DFT results

r2SCAN+rVV10 run on clean Cu(111) surface, reaction HfCp(NMe2)3 → C11H22HfN3* + H* (by C-H scission; HfCp(NMe2)3 = (cyclopentadienyl)tris(dimethylamido)hafnium) at a full inhibitor layer of 2,2,6,6-tetramethyl-3,5-heptanedione (enol) (bound by Hthd → C11H19O2* + ½ H2; 1.3 per nm²), 1.48 nm² cell (remark: the inhibitors move aside, over an unknown barrier) finished: partial charge of the reacting Cu atom at the transition state from Bader analysis = 0.05 e, partial charge of the reacting C atom at the transition state from Bader analysis = 0.57 e, partial charge of the reacting H atom at the transition state from Bader analysis = -0.26 e